Calculated properties

crystal  symmetry  system  functional  remark  result
regular O site near the HfO2/Si(001) interface  -  0.1 Å into the amorphous HfO2 from interface 2, the lower (001) face of Si against HfO2, total charge +1, reaction: H in a bond of the channel → H on the interface's O  r2SCAN + harmonic transition-state theory  one path at one site in one model; an end point may not be fully relaxed; more than one step, with one saddle converged; only H's modes are counted; no tunnelling; not checked against measurements  k_H/k_D for the forward reaction at 125 °C 2.4; k_H/k_D for the forward reaction at 400 °C 1.8
a-InGaZnO (In:Ga:Zn = 2:1:3)  -  Ga atom (bonded to 4 O; 2.49 Å from the defect) at an O vacancy holding one H (charge -1; as H on metal; the missing O was bonded to 2 In and 2 Zn; nearest metals Zn at 1.7 Å, In at 1.8 Å, Zn at 2.0 Å, In at 2.4 Å and In at 3.5 Å)  LAK on r2SCAN geometries  such values missed their lab check; a learned potential made the glass; it may ionize in a larger cell; metals trap two of the electrons, and in HSE06 such forms are almost never as stable as charge +1  C_Q (e²qQ/h) of ⁷¹Ga 20.2 MHz
Nb(CH3) on Si-precovered (9.8 nm⁻²), Si-terminated NbSi2(10-12)  -  simulation cell of 1.53 nm² in the surface plane  rev-vdW-DF2  -  shortest Nb-Si distance (adsorbate Nb, surface Si) 2.56 Å; shortest Nb(adsorbate)–Nb(surface) bond length 3.35 Å; d_Nb–C of the adsorbed species 2.16 Å; maximum C-H bond length within the adsorbate 1.12 Å
amorphous indium zinc oxide with an atomic In:Zn ratio of 1:2  -  H atom (neighbours Zn at 1.64 Å (which has 4 O), In at 1.83 Å (4 O); nearest O at 2.55 and 2.57 Å) at interstitial H (charge -1; as H on metal; nearest metals Zn at 1.6 Å, In at 1.8 Å, Zn at 2.3 Å, Zn at 3.3 Å and In at 3.4 Å)  HSE06 on r2SCAN geometries  such values missed their lab check, which had only other elements; a learned potential made the glass; usually not the lowest form at this charge  quadrupolar coupling C_Q(²H) 0.060 MHz; EFG tensor asymmetry 0.48
SiHCl3* → SiHCl2* + Cl* on I-precovered, Si-terminated Mo3Si(110) (5.9 I/nm²)  -  simulation cell of 1.35 nm² in the surface plane  rev-vdW-DF2  this method missed its lab check on clean surfaces' barriers; the layer rearranges into a higher form than its reference, and a lower one may exist; only an estimate, as no saddle converged; it binds differently on the clean surface; the clean surface's value is doubtful  ΔE_TS relative to the clean surface (gas-phase reference for both) 2.11 eV
product complex of the gas-phase ligand exchange Pt(MeCp)(CH3)3 + SiCl4 → Pt(MeCp)(CH3)2Cl + SiCl3CH3  -  2S+1 = 1  ωB97X-D3(BJ)  -  r(Pt–C) of the scissile bond 4.69 Å; platinum-carbon bond order from Mayer analysis for the bond that the reaction breaks 0.00; r(Si–Cl) of the scissile bond 4.31 Å; silicon-chlorine bond order from Mayer analysis for the bond that the reaction breaks 0.00; platinum–chlorine distance for the bond that the reaction forms 2.32 Å; MBO of the Pt–Cl bond that forms in the reaction 0.75
(001)-oriented polar orthorhombic ZrO2 (space group Pca2_1) between short-circuited (110)-oriented tungsten electrodes  -  8 cation planes thick, bcc W strained to fit the film, abrupt single-domain model, polarization counted from cubic fluorite, with 1/2 F added for each outermost cation at its top interface, polarized toward the top interface, at the interface that the polarization points toward  r2SCAN+rVV10  not checked against measurements  density of atomic contacts across the interface between film-side Zr and electrode-side W 30.0 per nm²; d_min(Zr_film–W_electrode) 2.86 Å; average length of interfacial contacts between Zr atoms of the film and W atoms of the electrode 3.47 Å
GaN with dual cation substitution by Li (12.5%) and Hf (25%) in the layered-hexagonal (h-BN-type) phase, layers held planar  -  cell and ions relaxed to zero stress, single Ga30Hf12Li6N48 SQS cell  DFT-PBEsol  the same calculation in HSE06 missed its lab check  calculated band gap (counting any defect levels) 1.4 eV
clean Ta(110) surface  -  reacted HBr (split into Br (on Ta) and H (on Ta)), adsorbed at an areal density of 0.81/nm²  r2SCAN on r2SCAN+rVV10 geometries  other products may be lower  Φ (with adsorbate) 4.68 eV
zinc-blende InP  F-43m, cubic  Be–O defect pair (Be(In)–O(P)), charge 0, C3v symmetry, local vibrational mode: the 7th highest of 8, 2-fold degenerate, in a phonon gap  DFT (r2SCAN)  -  largest single-atom fractional contribution to the mode kinetic energy among the 3 P neighbors 2.17 Å away from the Be of the defect 0.22; fraction of the mode's kinetic energy on a P atom 2.17 Å from the defect's Be atom (2nd largest fraction among 3 such atoms) 0.21; 3rd largest fractional contribution to the mode kinetic energy among the 3 P neighbors 2.17 Å away from the Be of the defect 0.21; fraction of the mode's kinetic energy localized on the defect's Be atom 0.11
GaP  F-43m, cubic  C on P's site at the P core of the Lomer edge dislocation, Burgers vector 1/2⟨110⟩, line along ⟨110⟩, glide plane (001), core structure: 5/7 ring, one defect per 15.4 Å of line  DFT (r2SCAN)  this method missed its lab check in Si; includes the potential of a charged line, which depends on the cell; the crystal between the cell's cores is strongly sheared  dislocation binding energy for a Fermi level 0.34 eV above the valence band maximum, positive if attractive 1.30 eV; dislocation binding energy for a Fermi level 1.14 eV above the valence band maximum, positive if attractive 1.30 eV
a-InGaZnO (In:Ga:Zn = 2:1:1)  -  hydroxyl's O at interstitial H (charge +1)  LAK ΔSCF on r2SCAN geometries  a learned potential made the glass; without the cell's charged background, about 0.2 eV higher per unit of positive charge; some sites aren't minima in HSE06; some sites include a lasting rearrangement of the glass  mean O 1s binding energy of 33 sites minus that of all O atoms in the defect-free film 1.74 eV; XPS binding-energy shift of O 1s from the oxygen average in the defect-free film (lowest value among 33 sites) 0.87 eV; highest of 33 site-resolved oxygen 1s binding-energy shifts, with the oxygen mean in the defect-free film taken as zero 2.44 eV; average O 1s binding energy of the 7 sites bonded to 2 In and 1 Zn minus the average for O in the defect-free film 1.63 eV; mean O 1s core-level binding-energy shift over the 8 sites bonded to 3 In (relative to the O mean in the defect-free film) 1.85 eV
CH3CH2O adsorbed on Mo(110) precovered with 2.3 acac per nm²  -  1.75 nm² cell, acac: acetylacetonate  RPBE//rev-vdW-DF2  the same calculation in rev-vdW-DF2 missed its lab check on clean surfaces; the layer has a lower arrangement that the search missed; the clean surface's cell may differ in width  change in adsorption energy relative to the clean surface (positive = weaker binding) 0.50 eV
wurtzite InN  P63mc  Au on In's site  r2SCAN with HSE06 band edges  a further charge may be stable; this method missed its lab check  upper limit of the stable charge-state range 2 e; lowest thermodynamically stable charge state 0.00 e
amorphous In-Ga oxide (In:Ga = 1:2)  -  Ga atom (bonded to 5 O; 2.41 Å from the defect) at an O vacancy (charge +2; the missing O was bonded to 2 In and 2 Ga; nearest metals In at 2.0 Å, Ga at 2.3 Å, Ga at 2.4 Å, In at 2.5 Å and In at 3.5 Å)  LAK on r2SCAN geometries  such values missed their lab check; a learned potential made the glass  C_Q (e²qQ/h) of ⁷¹Ga 17.5 MHz
hydroxylated wurtzite ZnO(0001), with 5.6 bridging OH per nm²  -  surface Zn atom (bonded to 3 O, and to P of the adsorbate; 1.4 Å below the adsorbate-free surface's top heavy atom) beside intact adsorbed PH3, coverage 0.92 per nm²  PBEsol ΔSCF on r2SCAN+rVV10 geometries  its lab check passed, but had no case like this; the slab has an unscreened polarization field; the slab's own field lowers the top's lines by roughly 0.2 eV against the substrate's; its calibration, in a metal, may not carry over; a bond of the surface opens  Zn 2p3/2 core-level binding energy (CLBE, from the surface's pre-adsorption vacuum level, aligned to one measured peak) 1024.51 eV
3-atom Ti cluster on the Pt(111) surface  -  minimum-energy configuration found, non-reacted with the surface  DFT-PBEsol  the same calculation in r2SCAN+rVV10 missed its lab check; includes a reaction with the surface; rests on an intact structure that is metastable against reacting with the surface  detachment energy of one atom to an isolated adatom -2.64 eV
one Cs atom on free-standing monolayer GaSe with one Se vacancy in the upper face  -  where it lands from above, in a periodic sheet of 63 atoms  HSE06+rVV10 on r2SCAN+rVV10 geometries  -  E_HOMO − E_vac (atom side) -3.96 eV; lowest unoccupied level relative to vacuum on the atom side -3.16 eV
hydroxylated monoclinic HfO2(001), with 7.6 bridging OH per nm²  -  C atom (in C9H17N2Zr; bonded to 3 H and N; one of 3 alike) of the adsorbed product of the step O-H* + ZrCp(NMe2)3 → O-Zr(C5H5)(NMe2)2* + HNMe2, coverage 0.95 per nm²  r2SCAN ΔSCF on r2SCAN+rVV10 geometries  not checked against measurements; the product may have lower forms  ΔE_B(C 1s) vs. gas-phase CpZr[N(CH3)2]3 (C bonded to 3 H and N) -0.62 eV; initial-state part of the C 1s shift (relative to C bonded to 3 H and N in gaseous ZrCp(NMe2)3) 0.49 eV; final-state (screening) component of the C 1s core-level shift relative to C bonded to 3 H and one N neighbour in gaseous cyclopentadienyltris(dimethylamino)zirconium -1.11 eV
glassy ZrF4  -  reaction Zr* + 4 F* + 3 HI(g) → Zr vacancy + ZrFI3(g) + 3 HF(g) at a top Zr atom (originally bonded to 6 F), lateral cell area of 1.39 nm²  RPBE//r2SCAN+rVV10  r2SCAN+rVV10 missed its lab check on which materials etch; one site of one small amorphous model  overall reaction energy per atom removed 2.40 eV
lone Co adatom on 3% biaxially compressed Cu(111)  -  -  DFT-PBEsol  not checked against measurements  activation energy for adatom hopping along the easiest direction 0.020 eV
TiSi  Pnma  Ge on Si's site  PBEsol on r2SCAN geometries  not checked against measurements  Ge impurity formation energy, referenced to bulk Ge and bulk Si 0.40 eV
Si(111):OH (one OH bound to each first-layer Si)  -  etch step (*Si)3Si(OH) + HCl(g) → (*Si)3SiCl + H2O(g) (HCl replacing OH), periodic slab with a lateral area of 1.15 nm²  HSE06-D3(BJ)//r2SCAN+rVV10 with a ωB97M-V cluster correction  r2SCAN+rVV10 missed its lab check on barriers; a higher saddle may lie on the way; the saddle covers only a later part of the step  E(TS) − E(adsorbed reactants) 0.55 eV
alpha-quartz SiO2  P3221, trigonal  Hf–Hf defect pair (Hf(Si)–Hf(Si)), charge +1, spin 1/2, about C1 symmetry, nucleus: Hf with 6 O at 1.90 to 2.84 Å, part of the defect, 2.14 Å from the atom with the most spin  hybrid DFT (HSE06)  the isotropic part lacks core polarization  smallest-magnitude principal value of the ¹⁷⁷Hf hyperfine tensor -28.8 MHz; ¹⁷⁷Hf principal hyperfine coupling constant (middle by magnitude) -29.4 MHz; largest-magnitude principal value of the ¹⁷⁷Hf hyperfine tensor -30.2 MHz
gas-phase abstraction Pt(CH3)2(cod) + O → Pt(CH2)(CH3)(cod) + OH  -  cod: 1,5-cyclooctadiene  transition-state theory with Eckart tunneling on PW6B95-D3(BJ)//ωB97X-D3(BJ)  not checked against measurements  log10 rate constant (cm3 molecule-1 s-1, 100 °C, high-P limit) -10.8; log10 rate constant (cm3 molecule-1 s-1, 200 °C, high-P limit) -11.1; log10 rate constant (cm3 molecule-1 s-1, 300 °C, high-P limit) -11.2; log10 rate constant (cm3 molecule-1 s-1, 400 °C, high-P limit) -11.3
Ru2Al3  I4/mmm, tetragonal  S trapped at a vacancy of Al, symmetry-distinct Al site of lowest energy, 4 S–Ru and 5 S–Al contacts, vacancy creation included, S via conversion of H2S to H2, elemental Al reservoir  RPBE on rescaled r2SCAN geometries  not checked against measurements  solution energy E_sol excluding zero-point energy 1.12 eV; E_sol incl. r2SCAN ZPE 1.05 eV
the gas-phase silylation Sc(Me-amd)Cp2 + SiH4 → Sc(SiH3)Cp2 + HMe-amd  -  HMe-amd: N,N'-dimethylacetamidine, Me-amd: N,N'-dimethylacetamidinate  PW6B95-D3(BJ)//ωB97X-D3(BJ)  not checked against measurements; the saddle lies below the separated products  activation enthalpy at 298 K relative to the separated reactants on the singlet surface 110.6 kJ mol⁻¹
the gas-phase protolysis TiBr2I2 + HI → TiBrI3 + HBr  -  -  ωB97X-D3(BJ)  -  entropy of reaction at 298 K and 1 bar -5.7 J/(mol K); ΔZPE of reaction 1.3 kJ mol⁻¹
WC  P-6m2, hexagonal  dissolved Sc, element-rich limits at μ_i = μ_i(pure element) or where a vacancy formation energy reaches zero, other compounds neglected  optB86b-vdW on r2SCAN geometries  the same calculation in r2SCAN missed its lab check; may not be converged with the cell's size; this route is in doubt  activation energy for W-vacancy-mediated diffusion at equilibrium under W-rich conditions, referenced to the most stable site 9.74 eV; equilibrium activation energy for diffusion by the W vacancy mechanism, relative to its most stable site (C-rich limit) 9.25 eV
reaction Al(CH3CH(CH2)CH3)2(Cp)* → Al(CH3CH(CH2)CH3)2* + (Cp)* on Al/Cu-terminated θ-CuAl2(101)  -  -  RPBE//rev-vdW-DF2  this method puts whole depositions too far uphill  reaction energy with each species adsorbed separately -0.25 eV
amorphous In-Zn oxide (In:Zn = 1:1)  -  Zn atom (bonded to 4 O; 3.57 Å from the defect) at an O vacancy (charge +2; the missing O was bonded to 2 In and 2 Zn; nearest metals Zn at 2.4 Å, In at 2.5 Å, Zn at 2.7 Å, In at 2.8 Å and Zn at 2.9 Å)  LAK on r2SCAN geometries  such values missed their lab check; a learned potential made the glass  ⁶⁷Zn quadrupole coupling constant (C_Q) -24.3 MHz
O at the Σ5 (001) twist grain boundary in fcc Rh  -  interstitial, 1.38 solute atoms per nm²  PBEsol + Landauer transport  the same calculation in r2SCAN missed its lab check on pure metals' clean boundaries; may not be converged  impurity-induced excess boundary resistance (resistance × area) 0.001 fΩ m²; ASR (area-specific resistance) 0.422 fΩ m²; mean electron reflection probability 50.0 %; area-normalised Landauer conductance, G/A 1.183 ×10¹⁵ S/m²